DFT results

formula	symmetry	system	method	remark	result
4H-SiC	P63mc	P on Si's site next to vanadium (V, which isn't a vacancy) on Si's site, 4H polytype, charge +1, spin 1/2, on the quasi-cubic site of Si and the quasi-cubic site of Si, about C1 symmetry, nucleus: Si with 4 C at 1.88 to 1.90 Å, 3.13 Å from the atom with the most spin, mean of 2 alike	r²SCAN on HSE06 geometries	-	net spin on the atom (in its Voronoi cell) 0.007 electrons
m-hafnium dioxide	-	N–Sn defect pair (NO–SnHf), charge +2, spin 1/2, on the O site with 3 Hf at a mean 2.08 Å, about C1 symmetry, nucleus: Hf with 6 O at 2.05 to 2.23 Å and 1 N at 2.24 Å, 2.24 Å from the atom with the most spin	r²SCAN on HSE06 geometries	-	net spin on the atom (in its Voronoi cell) -0.006 electrons
α-Al2O3	R-3c	vanadium (V, which isn't a vacancy) on Al's site, charge 0, spin 1, about C3 symmetry, nucleus: V with 6 O at 1.94 to 2.03 Å, part of the defect and with the most spin	DFT-HSE06	-	net spin on the atom (in its Voronoi cell) 1.832 electrons; net s spin on the atom (in its PAW sphere) 0.010 electrons; net p spin on the atom (in its PAW sphere) 0.015 electrons; net d spin on the atom (in its PAW sphere) 1.815 electrons
hexagonal La2O3	P-3m1	F on O's site next to Zr on La's site, charge -1, spin 1/2, on the O site with 6 La at a mean 2.73 Å, about C1 symmetry, nucleus: La with 7 O at 2.31 to 2.74 Å, 3.85 Å from the atom with the most spin	DFT-HSE06	the cell is far too small for this state	net spin on the atom (in its Voronoi cell) 0.004 electrons; net d spin on the atom (in its PAW sphere) 0.002 electrons; net f spin on the atom (in its PAW sphere) 0.002 electrons
elemental silicon-I	-	Ga–Cr defect pair (Ga_Si–Cr_i), charge +1, spin 2, about Cs symmetry, nucleus: Si with 3 Si at 2.35 to 2.38 Å, 1 Ga at 2.53 Å and 1 Cr at 2.66 Å, 2.66 Å from the atom with the most spin, mean of 2 alike	r²SCAN on HSE06 geometries	-	net spin on the atom (in its Voronoi cell) 0.011 electrons
monoclinic ZrO2	P21/c	Cr on Zr's site, charge -1, spin 3/2, about C1 symmetry, nucleus: Zr with 7 O at 2.05 to 2.31 Å, 3.3 Å from the atom with the most spin	PBEsol on HSE06 geometries	-	net spin on the atom (in its Voronoi cell) 0.009 electrons
tetragonal HfSiO4 (hafnium(IV) silicate)	I41/amd	B–vacancy defect pair (BSi–VO), charge +2, spin 1/2, about Cs symmetry, nucleus: Hf with 8 O at 2.10 to 2.26 Å, 4.15 Å from the atom with the most spin, mean of 2 alike	PBEsol on HSE06 geometries	-	net spin on the atom (in its Voronoi cell) -0.001 electrons
zinc-blende SiGe	F-43m	Mn on Si's site, an ordered alloy, charge -1, spin 2, about Cs symmetry, nucleus: Si with 4 Ge at 2.37 to 2.41 Å, 3.95 Å from the atom with the most spin, mean of 2 alike	r²SCAN on HSE06 geometries	may be spin-contaminated	net spin on the atom (in its Voronoi cell) 0.014 electrons
zincblende gallium monoarsenide	-	interstitial Ir atom (Ir_i), charge +2, spin 1/2, about Cs symmetry, nucleus: Ir with 4 As at 2.42 to 2.46 Å and 1 Ga at 2.43 Å, part of the defect and with the most spin	DD-PBE0 on HSE06 geometries	-	net spin on the atom (in its Voronoi cell) 0.419 electrons
h-boron nitride	P63/mmc	C–vacancy defect pair (CN–VN), at the measured lattice, charge +1, spin 1/2, about Cs symmetry, nucleus: C with 3 B at 1.51 to 1.54 Å, part of the defect and with the most spin	r²SCAN on HSE06 geometries	-	net spin on the atom (in its Voronoi cell) 0.575 electrons
HfZrO4	Pc	Sc on Hf's site next to Ti on Hf's site, polar orthorhombic phase, Hf and Zr in alternate (001) planes, charge 0, spin 1/2, about C1 symmetry, nucleus: Ti with 7 O at 1.86 to 2.34 Å, part of the defect, 2.16 Å from the atom with the most spin	DD-PBE0 on HSE06 geometries	a lower, rearranged state exists	net spin on the atom (in its Voronoi cell) -0.031 electrons
tetragonal rutile tin(IV) oxide	-	substitutional Pt on the Sn site (PtSn), charge +1, spin 1/2, about D2h symmetry, nucleus: Sn with 6 O at 2.05 to 2.16 Å, 3.73 Å from the atom with the most spin, mean of 4 alike	DFT-HSE06	-	net spin on the atom (in its Voronoi cell) -0.002 electrons; net s spin on the atom (in its PAW sphere) -0.001 electrons; net p spin on the atom (in its PAW sphere) -0.002 electrons